hydroxylated α-Al2O3(0001), with 15.3 bridging OH per nm², reaction O-H* + Hf(OtBu)4 → O-Hf(OtBu)3* + tBuOH (first ligand exchange), 1.37 nm² cell by r2SCAN+rVV10 (remark: not checked against measurements) -> E_ads of the unreacted molecule (negative = bound) -1.79 eV, energy of the separated products relative to the separated reactants -1.48 eV, E(separated products, best site found) − E(separated reactants) -1.93 eV, ΔE_rxn from the separated reactants to the adsorbed products, prior to desorption -2.00 eV, energy of desorption of the gaseous product 0.53 eV
Si(100)-(2×1), with one Cl on each dimer atom, etch step (*Ge)(*Si)(*SiCl)SiCl + Cl2(g) → (*Ge)(*Si)SiCl2 + *SiCl2 (Cl2 breaking the Si-Si dimer bond; Ge in place of one of the site's Si neighbours), 1.18 nm² cell by HSE06-D3(BJ)//r2SCAN+rVV10 (remark: not checked against measurements) -> adsorption energy E_ads prior to reaction, with negative values for exothermic adsorption -0.19 eV, reaction energy from the separated reactants to the product -1.58 eV
clean (10-10)-oriented Al0.25Ga0.75N surface, reaction NH3(g) → NH2* + H* (dissociative adsorption; NH2 goes to the Ga atom and H to the N atom) at two bonded surface atoms (bare Ga and bare N), lateral cell area of 1.29 nm² by RPBE//r2SCAN+rVV10 (remark: not checked against measurements; one random arrangement of the alloy; the adsorbed state is at another site) -> E_ads of the unreacted molecule (negative = bound) -1.41 eV
trimethylsilylated amorphous SiO2 (2.1 OSi(CH3)3 nm⁻², 2.1 OH nm⁻²), etch step (*O)3Si(OH) + HF(g) → (*O)3SiF + H2O(g) (HF replacing OH), Si center with Si-O distances of 1.60, 1.61, 1.62 and 1.65 Å before reaction, 1.62 Å bond cleaved, 1.45 nm² simulation cell by rev-vdW-DF2//r2SCAN+rVV10 (remark: not checked against measurements; one patch of a glass that a learned potential made; one site of one small amorphous model) -> adsorption energy ΔE_ads of the unreacted species (more negative = more strongly bound) -0.48 eV, ΔE_rxn with reactants and products at infinite separation -0.10 eV, ΔE (separated reactants → adsorbed products) -0.64 eV, desorption energy E_des of the volatile product 0.54 eV
bare Ge(001)-(2×1) surface, biaxial strain −3.0%, reaction Si2H6(g) → Si2H5* + H* (dissociative adsorption) at the two atoms of one dimer (bare Ge and bare Ge), lateral cell area of 2.41 nm² by rev-vdW-DF2//r2SCAN+rVV10 (remark: not checked against measurements) -> E_ads of the unreacted molecule (negative = bound) -0.39 eV, reaction energy relative to the separated reactants -1.34 eV
bare monoclinic HfO2(001), etch step CH3F(g) → CH3 (on 1 O) + F (on 2 Hf) (CH3F breaking its C-F bond), 1.06 nm² cell by r2SCAN+rVV10 (remark: not checked against measurements; the surface is metastable, as it has a lower form) -> adsorption energy E_ads prior to reaction, with negative values for exothermic adsorption -0.95 eV, reaction energy from the separated reactants to the product -2.81 eV
clean Al0.5Ga0.5N(10-10), reaction NH3(g) → NH2* + H* (dissociative adsorption; NH2 goes to the Ga atom and H to the N atom) at two bonded surface atoms (bare Ga and bare N), 1.27 nm² cell by rev-vdW-DF2//r2SCAN+rVV10 (remark: not checked against measurements; one random arrangement of the alloy; the adsorbed state is at another site) -> E_ads of the unreacted molecule (negative = bound) -1.84 eV
β-Si3N4(0001) with 6.0 NH2 and 6.0 NH per nm², reaction N-H* + BCl3 → N-BCl2* + HCl (first ligand exchange), 1.50 nm² cell by RPBE//r2SCAN+rVV10 (remark: not checked against measurements) -> E_ads of the unreacted molecule (negative = bound) -0.58 eV, energy of the separated products relative to the separated reactants -0.34 eV, ΔE_rxn from the separated reactants to the adsorbed products, prior to desorption -0.07 eV, energy of desorption of the gaseous product -0.28 eV